Calculated properties

At the r2SCAN level, K4Cu2Fe4O9 [C2, monoclinic] shows a magnetic moment of 0.00 Bohr magnetons per atom.
According to r2SCAN+U, CuMg4Ni2O8 [P-1, triclinic] has a magnetic moment of 0.00 Bohr magnetons per atom.
According to r2SCAN, PbSc2S4 [Pnma] has a magnetic moment of 0.00 Bohr magnetons per atom.
At the rev-vdW-DF2 level, arsenic(III) telluride (As2Te3) [R3c, rhombohedral] shows a magnetic moment of 0.00 Bohr magnetons per atom.
At the r2SCAN level, V3GeN [Cmcm, orthorhombic] shows a magnetic moment of 0.00 Bohr magnetons per atom.
According to r2SCAN+rVV10, LiRuF6 [R-3] has a magnetic moment of 0.00 Bohr magnetons per atom.
At the r2SCAN+D4 level, YGaTe2 [P-3m1, trigonal] shows a magnetic moment of 0.00 Bohr magnetons per atom.
At the r2SCAN level, ThIrSn [P-62m, hexagonal] shows a magnetic moment of 0.00 Bohr magnetons per atom.
At the PBE level, wurtzite ZnSe [P63mc] shows a magnetic moment of 0.00 Bohr magnetons per atom.
At the r2SCAN+rVV10 level, hexagonal ZrRuAs shows a magnetic moment of 0.00 Bohr magnetons per atom.
According to r2SCAN, Li4BeTeBr4 [P3m1] has a magnetic moment of 0.00 Bohr magnetons per atom.
According to r2SCAN, Pt3Tl4Bi2 [I4/mcm, tetragonal] has a magnetic moment of 0.00 Bohr magnetons per atom.